{"formula": "monoclinic LaMnPoO6", "sg": "C2/c", "xc": "r²SCAN+U", "Po 6p orbital occupancy per atom": 1.3, "centroid of the occupied Po 6p PDOS (E_VBM = 0) [eV]": -5.84, "O 2p orbital occupancy per atom": 4.9, "centroid of the occupied O 2p PDOS (E_VBM = 0) [eV]": -3.27}
{"formula": "CsCdAsS3", "sg": "P21/c", "xc": "r²SCAN+rVV10", "electron DOS mass m_de [m_e]": 4.4, "N_C (300 K) [cm^-3]": 2.3e+20, "CB1–CB2 separation [eV]": 0.00, "effective mass of holes [m_e]": 4.8, "valence band DOS mass [m_e]": 5.9, "effective density of states for holes at T = 300 K [cm^-3]": 3.6e+20}
{"formula": "tetragonal Ba2CoNbO6", "sg": "I4/mmm", "xc": "r²SCAN+U", "Pugh's ratio B/G": 1.68, "longitudinal speed of sound [km/s]": 6.36, "v_t [km/s]": 3.66, "average speed of sound [km/s]": 4.07, "Θ_D [K]": 511, "amorphous limit of the lattice thermal conductivity [W m-1 K-1]": 1.4}
{"formula": "Tl2SrCeS4", "sg": "P2/m", "xc": "r²SCAN+rVV10", "electron DOS mass m_de [m_e]": 14, "N_C (300 K) [cm^-3]": 1.3e+21, "CB1–CB2 separation [eV]": 0.00, "effective mass of holes [m_e]": 0.68, "valence band DOS mass [m_e]": 0.77, "effective density of states for holes at T = 300 K [cm^-3]": 1.7e+19}
{"formula": "La6SnP2Se3", "sg": "C2/m", "xc": "r²SCAN+rVV10", "optical reflectivity R at 450 nm [%]": 30, "optical reflectivity R at 550 nm [%]": 25, "optical reflectivity R at 633 nm [%]": 23, "optical reflectivity R at 650 nm [%]": 24}
{"formula": "PbSbO2At", "sg": "Cmcm", "xc": "r2SCAN", "calculated minimum direct band gap [eV]": 2.25, "calculated E_gap with SO coupling [eV]": 1.25, "calculated minimum direct band gap with spin-orbit coupling [eV]": 1.46}
{"formula": "orthorhombic CoTe2O5", "sg": "Pbcn", "xc": "r²SCAN+U", "Co 3d orbital occupancy per atom": 7.2, "centroid of the occupied Co 3d PDOS (E_VBM = 0) [eV]": -2.87, "Te 5s orbital occupancy per atom": 1.4, "centroid of the occupied Te 5s PDOS (E_VBM = 0) [eV]": -8.90, "Te 5p orbital occupancy per atom": 1.9, "centroid of the occupied Te 5p PDOS (E_VBM = 0) [eV]": -5.18}
{"formula": "hexagonal TiVCAs", "sg": "P-6m2", "xc": "r2SCAN", "unscreened intraband plasma energy [eV]": 2.53, "lowest bare plasma energy over all polarisations [eV]": 2.42, "lowest plasmon energy ħω_pl [eV]": 20.82, "quasi-static Q_LSPR (−ε_1/ε_2) at 633 nm": 0.09, "opaque-surface solar absorptance α_sol [%]": 44, "fraction of daylight transmitted by a 10-nm-thick film [%]": 28}
{"formula": "rhombohedral NaLi2TlCl6", "sg": "R3", "xc": "r2SCAN", "ab-plane hole mass [m_e]": 4.7, "c-axis hole effective mass [m_e]": 6.0}
{"formula": "orthorhombic Yb2Ni3B6", "sg": "Cmmm", "xc": "r2SCAN", "DOS at the Fermi level [per eV per atom]": 0.89}
{"formula": "monoclinic NiMn2O6", "sg": "C2/m", "xc": "r²SCAN+U+rVV10", "magnetic moment per atom [μ_B/atom]": 0.67}
{"formula": "triclinic C12H18", "sg": "P-1", "xc": "r²SCAN+rVV10", "hole mass m_h at 4° off the b-axis [m_e]": 0.74, "hole effective mass at 14 degrees from the direction perpendicular to the bc plane [m_e]": 4.8, "m_h* (⊥ ab plane) [m_e]": 21}